First-principles data

crystal & space group & theory & result \\
\hline
Zr$_{3}$O & R32 & r²SCAN & Drude lifetime of the electrons at 300 K in r2SCAN, with any correction for spin-orbit coupling 17.3 fs; phonon-limited resistivity at 77 K by Ziman's formula in r2SCAN, with any correction for spin-orbit coupling 14.97 μΩ cm; plasma energy in r2SCAN, with any correction for spin-orbit coupling 1.67 eV; rise of the phonon-limited resistivity with temperature at 300 K in r2SCAN, with any correction for spin-orbit coupling 0.371 % per K; ratio of the highest to the lowest resistivity by direction 2.29; phonon-limited resistivity at 300 K along the best direction 63.51 μΩ cm \\
La2SnO5 & Pnma & r2SCANh & electronic permittivity 3.94; lowest optical vibration at Γ 54 cm⁻¹; highest vibration at Γ, with the longitudinal shift 713 cm⁻¹ \\